Computed values

WC run on CrRh6Au [P4/mmm, tetragonal] finished: electronic DOS in a window of about ±0.2 eV centered on the Fermi energy = 1.044 states/eV per atom, spin polarization P close to the Fermi level = 11.88 %, largest single-site spin moment (m_max) = 0.716 μB
DFT (r2SCAN) run on LaPd2GeSb [P4/nmm, tetragonal] finished: electronic DOS in a window of about ±0.2 eV centered on the Fermi energy = 0.402 states/eV per atom
hybrid DFT (HSE06) run on cubic perovskite SrNbO3 finished: electronic DOS in a window of about ±0.2 eV centered on the Fermi energy = 0.170 states/eV per atom
r2SCAN+D3(BJ) run on PdNO2F6 [Cmmm, orthorhombic] finished: electronic DOS in a window of about ±0.2 eV centered on the Fermi energy = 0.517 states/eV per atom, spin polarization P close to the Fermi level = -92.32 %, largest single-site spin moment (m_max) = 0.390 μB
DFT-LDA run on Fe6NO [R-3, rhombohedral] finished: electronic DOS in a window of about ±0.2 eV centered on the Fermi energy = 1.010 states/eV per atom, spin polarization P close to the Fermi level = -22.91 %, largest single-site spin moment (m_max) = 2.600 μB
r2SCAN+D3(BJ) run on Ti3S4Te2 [P-3m1, trigonal], -1.5% biaxial strain in the (0001) plane finished: electronic DOS in a window of about ±0.2 eV centered on the Fermi energy = 0.356 states/eV per atom, ΔE vs. the undeformed cell = 4.503 meV per atom, average in-plane stress (tensile positive) = -2.198 GPa
LDA (VWN) run on IrAgCu2Al4 [P3m1, trigonal] finished: electronic DOS in a window of about ±0.2 eV centered on the Fermi energy = 0.235 states/eV per atom
DFT-LDA run on TiNbZn4 [F-43m, cubic] finished: electronic DOS in a window of about ±0.2 eV centered on the Fermi energy = 1.133 states/eV per atom
mBEEF run on BaPd5 [F-43m, cubic] finished: electronic DOS in a window of about ±0.2 eV centered on the Fermi energy = 0.722 states/eV per atom
HISS run on Au7Li [I4/mmm, tetragonal] finished: electronic DOS in a window of about ±0.2 eV centered on the Fermi energy = 0.239 states/eV per atom
PBEsol+SOC run on Nb4Mo3Co2 [P-3m1, trigonal] finished: electronic DOS in a window of about ±0.2 eV centered on the Fermi energy = 1.033 states/eV per atom, largest single-site spin moment (m_max) = 1.075 μB, maximum on-site orbital magnetic moment (absolute value) = 0.063 μB
DFT-LDA run on Ba2FeTaO6 [P4/mmm, tetragonal], -0.8% biaxial strain in the (001) plane (remark: not the ground state) finished: electronic DOS in a window of about ±0.2 eV centered on the Fermi energy = 0.241 states/eV per atom, spin polarization P close to the Fermi level = -50.75 %, largest single-site spin moment (m_max) = 3.228 μB